Computed values

| Crystal | Space group | Case | Method | Remark | Highest zone-center phonon frequency [cm⁻¹] |
|---|---|---|---|---|---|
| Pt4Pd6LiZn | I4/mmm | - | r²SCAN | without LO-TO splitting | 403 |
| CaIrRuSn2 | I-4m2 | - | HSE | without LO-TO splitting | 246 |
| GaPSSe3 | P1 | on the lattice of GaAsSSe3 | GGA-PBEsol | without LO-TO splitting | 492 |
| K4H2ClBr | P2/m | -3% biaxial strain in the (001) plane | PET-OMat-S (machine-learned potential) | without LO-TO splitting | 610 |
| Sc6AlN7 | Immm | +1.6% biaxial strain in the (001) plane, other dimensions held | PET-OMAD-S (machine-learned potential) | without LO-TO splitting | 679 |
| FrGaO2 | I-42d | -3.6% biaxial strain in the (001) plane, other dimensions held | GGA-PBEsol | without LO-TO splitting | 840 |
| Pb4SSe2Te | P2/m | +1.6% biaxial strain in the (001) plane, other dimensions held | GFN1-xTB (tight binding) | without LO-TO splitting | 213 |
| RuAgBi2O6 | R3 | - | r²SCAN | doubtful; without LO-TO splitting | 615 |
| filled beta-cristobalite-type CsTaN2 | - | - | GGA-PBEsol | without LO-TO splitting | 1116 |
| Mo2PdSi3 | Amm2 | on the lattice of Mo2GeSi3 | HSE | without LO-TO splitting | 351 |
| ordered Mg0.6Hg0.4S0.2Se0.8 | R3m | - | PET-OMAD-S (machine-learned potential) | without LO-TO splitting | 347 |
| GeS2 | I-42d | +2.4% biaxial strain in the (110) plane, other dimensions held | rev-vdW-DF2 | doubtful: it relaxed to a cell whose proportions differ from the given one's by over 8%; without LO-TO splitting | 369 |
| InGa2AlSb4 | P-42m | +2% biaxial strain in the (001) plane | HSE | without LO-TO splitting | 302 |
| Ni2Ga2Sn | P-3m1 | - | PET-OMat-S (machine-learned potential) | without LO-TO splitting | 259 |
| NbPd2 | Immm | at 2 GPa | PET-OMat-S (machine-learned potential) | without LO-TO splitting | 190 |
| W2Si | I4/mcm | - | HSE | without LO-TO splitting | 498 |